{"formula": "cyclo[C(CH2CH3)CH2CH2CH2CHCH]* → cyclo[C(CH2CH3)CH2CH2CHCHCH]* + H* on Mo(321)", "xc": "RPBE//rev-vdW-DF2", "Ea from the adsorbed reactant [eV]": 0.94}
{"formula": "bond-breaking step that turns adsorbed NHCHCHNH into adsorbed NHCHCHN plus hydrogen adatom on Al/Ni-terminated NiAl(110)", "xc": "r2SCAN+rVV10//rev-vdW-DF2", "remark": "the same calculation in rev-vdW-DF2 missed its lab check", "Ea from the adsorbed reactant [eV]": 0.98, "ETS − E(gas-phase reactant) [eV]": -1.62}
{"formula": "Si3H8(a) → SiH3SiHSiH3(a) + H(a) on the (110) face of CsCl-prototype RuSi terminated by both Ru and Si", "xc": "r2SCAN+rVV10//rev-vdW-DF2", "remark": "the same calculation in rev-vdW-DF2 missed its lab check; an adsorbate has partly split; the surface itself rearranges; it probably has a faster way to split", "Ea from the adsorbed reactant [eV]": 0.69}
{"formula": "the reaction Ru(chd)(CO)3* → Ru(chd)(CO)2* + CO* on Ru(0001)", "case": "chd: 1,3-cyclohexadiene", "xc": "r2SCAN+rVV10//rev-vdW-DF2", "remark": "the same calculation in rev-vdW-DF2 missed its lab check", "Ea from the adsorbed reactant [eV]": 0.23, "ETS − E(gas-phase reactant) [eV]": -4.16}
{"formula": "the reaction O2* → 2 O* on Ir(111) precovered with 1.2 (MeCp) per nm²", "case": "1.61 nm² cell", "xc": "rev-vdW-DF2", "remark": "this method missed its lab check on clean surfaces' barriers", "Ea from the adsorbed reactant [eV]": 0.08, "ETS − E(separately adsorbed products) [eV]": 2.34}
{"formula": "CH2CHC* dissociation to CHCHC* and H* on the Mo/N termination of β-Mo2N(001)", "xc": "RPBE//rev-vdW-DF2", "remark": "the program warned about an electronic state", "Ea from the adsorbed reactant [eV]": 1.53}
{"formula": "loss of one I atom from adsorbed SiBrI2 to the surface, forming SiBrI* and I*, on Si-terminated TiSi2 (C54) (111)", "xc": "optB88-vdW//rev-vdW-DF2", "remark": "the same calculation in rev-vdW-DF2 missed its lab check", "Ea from the adsorbed reactant [eV]": 0.08}
{"formula": "the reaction Hf(HCl)(NH2)Cl3* → Hf(NH2)Cl3* + HCl* on Hf/N-terminated HfN(100)", "xc": "RPBE//rev-vdW-DF2", "remark": "the program warned about an electronic state; freeing the products takes more than this barrier; a reactant or product has no intact minimum", "Ea from the adsorbed reactant [eV]": 0.02}
{"formula": "the reaction BO* → B* + O* on Al-terminated θ-CuAl2(001)", "xc": "RPBE//rev-vdW-DF2", "Ea from the adsorbed reactant [eV]": 0.78}
{"formula": "CCHCHCCHCHCH2CO(ads) → CCHCHCCHCHCHCO(ads) + H(ads) on the Rh(211) surface", "xc": "RPBE//rev-vdW-DF2", "Ea from the adsorbed reactant [eV]": 0.68}
{"formula": "the reaction CH3NCH* → CH3N* + CH* on Si-terminated hexagonal MoSi2(10-11)", "xc": "rev-vdW-DF2", "remark": "this method missed its lab check; the barrier may be too low, as DFT didn't follow the whole path", "Ea from the adsorbed reactant [eV]": 1.13}
{"formula": "the reaction cyclo[CH2CH2CHCHCH]* → CpH* + H* on Si-terminated Mo3Si(110)", "xc": "r2SCAN+rVV10//rev-vdW-DF2", "remark": "the same calculation in rev-vdW-DF2 missed its lab check", "Ea from the adsorbed reactant [eV]": 0.81}